amorphous indium zinc oxide with an atomic In:Zn ratio of 5:1, In atom (bonded to 4 O at 2.03 to 2.12 Å), melt-quench model no. 7, without defects; r²SCAN (remark: such values missed their lab check, which had only other elements; a learned potential made the glass); ¹¹⁵In NMR quadrupolar coupling parameter C_Q 307 MHz; quadrupolar asymmetry 0.41